First-principles data

tetragonal Rh1 Ti2 (I4/mmm), at the r2SCAN equilibrium geometry by r²SCAN with spin–orbit coupling + Boltzmann transport with a constant mean free path (remark: the same calculation in r2SCAN missed its lab check) -> apparent carrier conc. n_Hall at 295 K (from magnitude of avg. R_H) 8.06 ×10²² cm⁻³, 295 K Hall mobility per nm of MFP 0.516 cm2/V·s
tetragonal La1 Ni2 Si2 (I4/mmm), at the r2SCAN equilibrium geometry by LAK + Boltzmann transport with a constant mean free path (remark: the same calculation in r2SCAN missed its lab check) -> apparent carrier conc. n_Hall at 295 K (from magnitude of avg. R_H) 8.29 ×10²² cm⁻³, 295 K Hall mobility per nm of MFP 0.656 cm2/V·s